- CoTcI₆ (R3): r2SCAN+U+rVV10 formation enthalpy -0.25 eV/atom
- MgGe(BO₃)₂ (R-3): DFT-r2SCAN mean atomic volume 8.7 Å3/atom